Simulation summary

| formula | space group | system | method | remark | calculated Eg [eV] |
|---|---|---|---|---|---|
| V3Mo2 | #166 | (11-20) slab, 4.2 Å thick layer | HISS | - | 0.00 |
| Hf4FePt | #124 | (101) slab, 6.3 Å thick layer | HSE06 hybrid DFT | - | 0.00 |
| TiFe2In | #123 | (110) slab, 4.2 Å thick layer | PBEsol+DMFT | - | 0.00 |
| V5Cu | P2/m | - | HSE06 hybrid DFT | - | 0.00 |
| PdNb2S2Se4 | #12 | freestanding sheet, 1-layer | rVV10 | - | 0.00 |
| Tl3AgAl2F10 | #25 | - | vdW-DF3-opt1 | - | 3.45 |
| Cd4AsSe2I | #82 | - | SCAN0 | - | 2.10 |
| ScIrAl2 | - | (001)-oriented film, around 14 Å in thickness, indices relative to the ordered structure's axes | r2SCAN meta-GGA | - | 0.00 |
| KFeAgF6 | #5 | (100) slab, 8.8 Å thick layer | DFT (PBEsol) | doubtful: the cells may be in different spin or electronic states, so their differences needn't come from the stated change | 0.43 |
| AsSe2 | #12 | freestanding sheet, 1-layer | HSE06+D3 | - | 1.45 |
| Hf3TiN | #221 | - | HSE06 hybrid DFT | - | 0.00 |
| Cd4HgS3Te2 | Cm | (010) surface, 6.5 Å film | HSE06 hybrid DFT | - | 2.27 |
| Mg3Hf2 | #166 | (11-20) slab, 11.1 Å thick layer | DFT-LDA | - | 0.00 |
| Ir3ZnGa2 | P4/mmm | (110) surface, 8.5 Å film | HSE06 hybrid DFT | - | 0.00 |
| Au5Cu2 | C2/c | (110) surface, 8.9 Å film | GAM | - | 0.00 |
| Mg3WN3 | #63 | (001) slab, 6.6 Å thick layer | HSE06 hybrid DFT | - | 0.00 |
| Y2Co2Zn | #71 | (100) slab, 6.1 Å thick layer | HISS | - | 0.00 |
| Hf2V3Fe | #194 | - | HSEsol | - | 0.00 |
| Ba2SrSnTe4 | #38 | - | HSE06 hybrid DFT | - | 1.46 |
| Ba5SrO6 | #12 | - | SCAN+rVV10 | - | 2.45 |
| AlB2As3 | #119 | (100) slab, 3.5 Å thick layer | HSE12s | - | 1.35 |
| Ti3VAl2N2 | #156 | (11-20) slab, 4.4 Å thick layer | r²SCAN+D3(BJ) | - | 0.00 |
| Ta2Nb5 | #166 | (10-11) slab, 7.9 Å thick layer | HSE12s | - | 0.00 |
| CuInSnTe3Se | P1 | - | HSE06 hybrid DFT | - | 1.13 |